Formula; System; Theory; Remark; Result
reaction Ru(cymene)(chd)* → Ru(cymene)* + chd* on Ru(10-15) precovered with 0.6 cymene per nm²; 1.69 nm² cell, chd: 1,3-cyclohexadiene, cymene: p-cymene; r2SCAN+rVV10//rev-vdW-DF2; "the same calculation in rev-vdW-DF2 missed its lab check on clean surfaces' barriers; an adsorbate's ring lies on the surface, and has nearly left its metal; it may split as it lands; the barrier may be far too high, as the path may not begin at the reactant's lowest pose; the layer rearranges into a higher form than its reference, and a lower one may exist; close to its periodic image, so may depend on the cell's size; the search may have missed a lower arrangement of the layer"; activation energy from the adsorbed reactant 0.99 eV
reaction HiPr-amd* → iPr-amd* + H* on Ni/Si-terminated NiSi(010) (axes b < a < c); HiPr-amd: N,N'-diisopropylacetamidine, iPr-amd: N,N'-diisopropylacetamidinate; rev-vdW-DF2; this method missed its lab check; "activation energy from the adsorbed reactant 1.03 eV; ETS − E(gas-phase reactant) -1.29 eV"
the reaction CHNC* → CH* + CN* on Al/Ru-terminated RuAl(110); -; RPBE//rev-vdW-DF2; -; activation energy from the adsorbed reactant 0.48 eV
the reaction CHOH* → HCO* + H* on Hf/N-terminated HfN(100); -; RPBE//rev-vdW-DF2; -; activation energy from the adsorbed reactant 0.65 eV
the reaction MoCl5* → MoCl4* + Cl* on Si-terminated tetragonal MoSi2(112) precovered with 6.5 Cl per nm²; 1.24 nm² cell; rev-vdW-DF2; "this method missed its lab check on clean surfaces' barriers; the surface itself rearranges; the layer rearranges into a higher form than its reference, and a lower one may exist; an adsorbed state may be short-lived; the barrier may be far too high, as the path may not begin at the reactant's lowest pose; the saddle has no imaginary mode on a rigid slab; may include a further rebuilding of the surface; the saddle is mainly another motion than the bond's breaking; further bonds break past the saddle"; activation energy from the adsorbed reactant 1.60 eV
cyclo[CH(SiI)CHCHCHCH]* + * → cyclo[CH(Si)CHCHCHCH]* + I* on CoSi2(110) (Co/Si-terminated); -; optB88-vdW//rev-vdW-DF2; the same calculation in rev-vdW-DF2 missed its lab check; activation energy from the adsorbed reactant 0.16 eV
the reaction Rh(CH2CHCHCH2)(Cp)* → Rh(CH2CHCHCH2)* + (Cp)* on Rh(211) precovered with 7.3 CO per nm²; 1.78 nm² cell; optB88-vdW//rev-vdW-DF2; "the same calculation in rev-vdW-DF2 missed its lab check on clean surfaces' barriers; DFT didn't follow the whole path"; "activation energy from the adsorbed reactant 1.73 eV; ETS − E(gas-phase reactant) -1.46 eV"
reaction Ir(EtCp)(cod)* → Ir(EtCp)* + cod* on Ir(111) precovered with 0.6 (EtCp) per nm²; 1.61 nm² cell, cod: 1,5-cyclooctadiene; rev-vdW-DF2; "this method missed its lab check on clean surfaces' barriers; a lower path, on which other bonds change too, may exist; DFT didn't follow the whole path"; "activation energy from the adsorbed reactant 1.93 eV; ETS − E(gas-phase reactant) 0.68 eV"
the reaction CH3OH* → CH2OH* + H* on Si/Ti-terminated C54-TiSi2(131) (axes a < b < c); -; rev-vdW-DF2; "this method missed its lab check; the barrier may be too low, as DFT didn't follow the whole path"; "activation energy from the adsorbed reactant 1.05 eV; ETS − E(gas-phase reactant) -0.27 eV"
the reaction Al(CH2CHCH2)Cl* → Al(CH2CHCH2)* + Cl* on Al-terminated NiAl(100); -; optB88-vdW//rev-vdW-DF2; the same calculation in rev-vdW-DF2 missed its lab check; activation energy from the adsorbed reactant 0.28 eV
reaction cyclo[C(CH2CH3)CH2CH2CHCH]* → EtCpH* + H* on Al-terminated Ni2Al3(10-11); EtCpH: 1-ethylcyclopentadiene; r2SCAN+rVV10//rev-vdW-DF2; the same calculation in rev-vdW-DF2 missed its lab check; activation energy from the adsorbed reactant 1.16 eV
reaction Ni(CH2CHCH2)(Cp)* → Ni(CH2CHCH2)* + (Cp)* on Si-terminated NiSi2(111) precovered with 2.6 N(CH3)2 per nm²; 1.15 nm² cell; rev-vdW-DF2; this method missed its lab check on clean surfaces' barriers; "activation energy from the adsorbed reactant 0.54 eV; ETS − E(gas-phase reactant) -0.74 eV"